First-principles data

| Crystal | Symmetry | System | Method | Atomic volume [Å³ per atom] |
|---|---|---|---|---|
| In5P2Sb3 | R3m | -2.25% (11-20) biaxial strain | PET-MAD-S 1.6+D3(BJ) (machine-learned potential) | 29.7 |